Simulation summary

formula, case, method, remark, result
hydroxylated α-Al2O3(0001) surface with 15.3 bridging OH groups per nm², "Al atom (in CH3AlClO3; bonded to C and Cl, and to 3 O of the surface) of the adsorbed product of the step O-AlMeCl* + O3 → O-AlCl(CH2-OOOH)* (earlier: AlMe2Cl monomer binds at O-H and loses Me as CH4), areal coverage of 0.73 per square nanometer", r²SCAN ΔSCF on r²SCAN+rVV10 geometries, "its lab check passed, but had no case like this; the product may have lower forms", ΔEB(Al 2p3/2) relative to the substrate line 0.49 eV; Al 2p3/2 initial-state shift vs. the substrate line 0.35 eV; ΔBE_final(Al 2p3/2) vs. substrate peak 0.14 eV
bare AlN(10-10), "surface Al atom (bonded to 3 N, and to Cl of the adsorbate; 0.1 Å above the adsorbate-free surface's top heavy atom) beside reacted Cl2 (split into Cl (on Al) and Cl (on N)), coverage 1.08 per nm²", PBEsol ΔSCF on r²SCAN+rVV10 geometries, "its lab check passed, but had no case like this; other products may be lower", ΔEB(Al 2p3/2) relative to the substrate line 1.01 eV